yttrium palladium zinc germanide YPdZnGe2 [I-4m2, No. 119] by r²SCAN => absorption of a small sphere in water (400 to 700 nm) 15 μm²/μm³, absorption of a small sphere in water (700 to 1350 nm) 4.9 μm²/μm³
K2CeYO4 [P2/m] by r2SCAN+U => magnetic moment 0.00 μB/atom
C4H6NO5Rh [P21/c] by r2SCAN+rVV10 => mean Bader basin volume (N) 13.5 Å³, mean Bader basin volume (H) 6.2 Å³, mean Bader basin volume (Rh) 12.8 Å³, mean Bader basin volume (C) 7.7 Å³, mean Bader basin volume (O) 15.2 Å³
Fe2Co3Pt3 [Pmmm] by r²SCAN => nearest neighbours (Co–Pt) 2.58 Å, nearest neighbours (Fe–Co) 2.58 Å
rubidium gallium chloride Rb5GaCl6 [C2/m, No. 12] by r2SCAN+rVV10 => energy above hull 73 meV/atom, cohesive energy 3.26 eV/atom, density 2.92 g/cm³
molybdenum nickel boride MoNiB [P2_1/m, No. 11] by r²SCAN => resistivity times mean free path along worst axis 24.0 ×10⁻¹⁶ Ω m²
Er2Cu2In [P4/mbm] by r²SCAN => elastic constant (C11) 128 GPa, elastic constant (C12) 60.7 GPa, elastic constant (C13) 63.4 GPa, elastic constant (C33) 109 GPa, elastic constant (C44) 48.2 GPa, elastic constant (C66) 35.6 GPa
C8H12CuN4O6V2 [P2_1/c, No. 14] by HSE06 => calculated band gap 3.10 eV